DD-RSH-CAM predicts that an Ag substitutional on Ca (Ag(Ca)) in fluorite calcium fluoride (remark: this charge state isn't settled) has a nearest-neighbour Ag–F distance, charge state 0 of 2.16 Å, an off-center distance of the Ag dopant, charge state 0 of 0.00 Å, a nearest-neighbour Ag–F distance, charge state -1 of 2.53 Å, an off-center distance of the Ag dopant, charge state -1 of 0.00 Å, a nearest-neighbour Ag–F distance, charge state -3 of 2.81 Å and an off-center distance of the Ag dopant, charge state -3 of 0.90 Å.